{"compound": "tetragonal Li2LuCl5", "space_group": "I4/m, #87", "method": "SevenNet-l3i5 (machine-learned potential)", "energy of formation [eV/atom]": -2.0}
{"compound": "tetragonal HfZrGe2O8", "space_group": "I-4, #82", "method": "TPSS", "remark": "doubtful: it includes the strain energy of another functional's geometry", "energy of formation [eV/atom]": -2.7}
{"compound": "BiSbI6", "system": "sheet", "method": "r2SCAN", "remark": "doubtful: it includes the strain energy of another functional's geometry", "energy of formation [eV/atom]": -0.6}
{"compound": "hexagonal InBC", "space_group": "P-6m2, #187", "method": "PET-OMat-S (machine-learned potential)", "energy of formation [eV/atom]": 0.4}